Formula & Space group & System & Method & V/N [A^3/atom] \\
\hline
ordered Ta$_{0.5}$Nb$_{0.5}$C & R$\bar{3}$m & - & GGA-PBEsol & 11.0 \\
Pb2HgSe3 & P-3m1 & - & LDA & 25.4 \\
PdAuAgBi & R$\bar{3}$m & - & GGA-PBE & 19.8 \\
LaScTa₂O₈ & No. 8 & biaxial ε∥ = +1.5%, (001) plane & GGA-PBEsol & 13.6 \\